DFT results

Crystal & Case & Functional & Remark & Length of the new Cu-Br bond in the product [Å] \\
\hline
bare (111)-oriented Cu₂O substrate & etch step *Cu + *OH + HBr(g) → *Cu-Br + H2O(g) (HBr turning OH into H2O; once the site has reacted with 1 HBr), 1.24 nm² surface cell & r2SCAN+rVV10 & the surface is metastable, as it has a lower form & 2.24 \\